Computed values

breaking of the In-As bond in a cluster model of InAs, InCl2(H2O)-AsH2, on reaction with HF in the aqueous phase, 1 M etchant, 3 extra explicit solvent waters, competing path to the lowest found, bond from metal to incoming group forms first; LC-ωPBE-D3(BJ)/SMD//B3LYP-D4 (remark: this method missed its lab check; the vibrations don't confirm a saddle; the metal has fewer neighbors than in many solids, so may react far more easily than its film; the metal may hold too few waters; ωB97M-V's barriers on metals are below measured ones); activation free energy at 25 °C (largest rise from the reactants or any earlier minimum): 61.2 kJ mol⁻¹
Ge(100)-(2×1), with one OH and one H on each dimer, and every OH on the same side of the row, after replacing 2.3 OH per nm² by Cl, 1.28 nm² cell; r²SCAN+rVV10; number of cleaved back bonds in the supercell: 0
a-InGaO (In:Ga = 3:1), In atom (neighbours O at 2.14, 2.14, 2.16, 2.21, 2.22 and 2.25 Å; nearest metal In at 2.99 Å; 2.77 Å from the defect) at an O vacancy with one H 3.9 Å away (charge 0; as H on metal; the missing O was bonded to 1 In and 2 Ga; the metals nearest to the vacant site are Ga at 1.4 Å, In at 2.2 Å, In at 2.5 Å, In at 2.6 Å and In at 3.6 Å); HSE06 on r²SCAN geometries (remark: a learned potential made the glass; this form is never the stable one in HSE06); atomic s spin population ρ_s in the PAW sphere: 0.002 electrons; p-orbital spin population in the atom's PAW sphere: 0.002 electrons; on-site d spin population (PAW sphere): 0.001 electrons
amorphous InGaZnO4, nearest metal to an H on metal at interstitial H (charge -1); LAK ΔSCF on r²SCAN geometries (remark: not checked against measurements; a learned potential made the glass; some sites aren't minima in HSE06; some sites include a lasting rearrangement of the glass; most sites probably have a lower form); 1-sigma scatter of the Ga 2p core-electron binding energy shift (ΔCEBE) across 18 sites where the atom concerned is gallium: 0.24 eV
bulkward diffusion of F at ε-TaN(10-11) (N termination), 1.2 F atoms per nm², from the lowest-energy adsorption site to the lowest-energy subsurface site at depth ≤ 2.15 Å; BEEF-vdW on rescaled rev-vdW-DF2 geometries (remark: not checked against measurements; the saddle leads to a state with a displaced host atom); effective barrier for the overall process, ZPE not included: 4.98 eV
amorphous multicomponent oxide with In, Ga and Zn cations in a mole ratio of 2:1:1, Zn atom (bonded to 4 O; 3.52 Å from the defect) at an O vacancy (charge 0; the missing O was bonded to 1 In and 2 Ga; nearest metals In at 1.6 Å, Ga at 1.7 Å, Ga at 2.2 Å, Zn at 3.4 Å and Zn at 3.5 Å); r2SCAN meta-GGA (remark: such values missed their lab check; a learned potential made the glass); ⁶⁷Zn quadrupole coupling constant (C_Q): 24.4 MHz; asymmetry parameter of the nuclear quadrupole interaction: 0.31
cubic tungsten (W) (Pm-3n), silicon at a substitutional site, lowest-energy inequivalent site; r2SCAN meta-GGA (remark: not checked against measurements); heat of solution of Si from bulk silicon: 0.15 eV
the aqueous reaction H2O + GeF(OH)(GeH3)2 → GeH4 + GeF(OH)2(GeH3), undissociated molecules at 1 mol/L in pure water, no explicit solvent; r²SCAN-D4/SMD//B3LYP-D4 (remark: checked against only a few measurements); Δ_rG(25 °C): -24.4 kJ mol⁻¹
bare monoclinic HfO2(-111), reaction SiMe3Cl → SiMe3* + Cl* (dissociative adsorption), 1.31 nm² cell; rev-vdW-DF2//r²SCAN+rVV10 (remark: r2SCAN+rVV10 missed its lab check on barriers; a lower path may exist; the product has a lower form); reverse barrier: 1.67 eV
cubic yttrium oxide (Ia-3), calcium dopant on an yttrium site, charge -1, on the Y site with 6 O at 2.28 Å, atom: Y with 6 O at 2.22 to 2.36 Å, 3.5 Å from the defect; r2SCAN meta-GGA; ground-state q_Bader(Y): 2.19 e; change in Y Bader charge relative to the perfect crystal: -0.01 e
aqueous-phase attack of the H2PO4⁻ ion that cleaves the Si–N bond of Si(OH)F2-NHSiH3 (a cluster representing silicon nitride), with 3 extra explicit water molecules and 1 M etchant, via an associative route; r²SCAN-D4/SMD//B3LYP-D4 (remark: this method missed its lab check); Gibbs free energy of the reactant complex relative to the separated reactants at 25 °C: -4.0 kJ mol⁻¹; Gibbs free energy of the first transition state (Si-O bond formation) relative to the separated reactants at 25 °C: 9.0 kJ mol⁻¹; G(first intermediate, adduct) − G(separated reactants) at 25 °C: -3.0 kJ mol⁻¹; relative Gibbs energy of TS2 (hydrogen transfer, 25 °C, separated reactants as zero): 7.0 kJ mol⁻¹; Gibbs free energy change from the separated reactants to the second intermediate, an adduct, at 25 °C: -8.0 kJ mol⁻¹; ΔG(TS3, Si–N cleavage) vs. separated reactants at 25 °C: 4.7 kJ mol⁻¹
interstitial H in amorphous In-W oxide (In:W = 5:1), 165-atom sample no. 5; DD-PBE0 + transition-state theory with r²SCAN prefactors (remark: a learned potential made the glass; the activation energy is too high, to judge by measurements on In-Ga-Zn oxides); lg(D / cm² s⁻¹) at 100 °C for q = +1: -15.5; lg(D / cm² s⁻¹) at 200 °C for q = +1: -12.5; lg(D / cm² s⁻¹) at 300 °C for q = +1: -10.6; lg(D / cm² s⁻¹) at 400 °C for q = +1: -9.3
V_O carrying 2 extra H atoms near the Al2O3/In0.5Ga0.5As(110) heterointerface, within the amorphous Al2O3 network, 0.3 Å beyond interface 1, where the upper (110) surface of In0.5Ga0.5As joins it; HSE06 hybrid DFT (remark: one site in one model); net spin magnetic moment in charge state +1: 1 μB; maximum on-site spin moment from Hirshfeld partitioning, on As, charge state +1: 0.72 μB
amorphous In-Zn oxide (In:Zn = 1:5), Zn atom (bonded to 4 O at 1.91 to 2.10 Å), defect-free, quenched sample 6; r²SCAN with semicore states (remark: such values missed their lab check; a learned potential made the glass); ⁶⁷Zn quadrupole coupling constant (C_Q): 24.2 MHz
reaction [Cd(C3H4N2)(H2O)5]²⁺ + C3H4N2 ⇌ [Cd(C3H4N2)2(H2O)4]²⁺ + H2O in aqueous solution, ligand, in any protonation state: imidazole; ωB97M-V/SMD//B3LYP-D4 with no outer waters (remark: this method missed its lab check; the method's mean absolute error on like measurements is 9.3 log units); log₁₀ K_bind (25 °C): 2.8; ΔG°_rxn(25 °C): -15.9 kJ mol⁻¹
cation-codoped polar orthorhombic ZrO2 containing Sr (3.12% of cation sites) and Ta (6.25% of cation sites), stress-free, one Zr29Ta2SrO64 SQS, homogeneous ferroelectric reversal along the tetragonal-mediated path; r2SCAN meta-GGA (remark: not checked against measurements); ferroelectric switching barrier: 40.1 meV per formula unit; energy of the switched state relative to the initial state, with the dopant sites unchanged: -5.0 meV per formula unit; half of the polarisation reversal 2P_s along the c-axis: 51.3 μC/cm²